Simulation summary

B3LYP-D4/C-PCM with 12 explicit outer waters gives [Au(SO4)(H2O)3]⁺ in aqueous solution (square planar, singlet, ligand bound by 1 sulfuryl O; ligand, in any protonation state: sulfate) a mean bond length from Au to the ligand's sulfuryl O of 2.000 Å, a mean bond length from Au to water of 2.005 Å, a number of hydrogen bonds donated to the outer waters of 5 and a number of hydrogen bonds accepted from the outer waters of 1.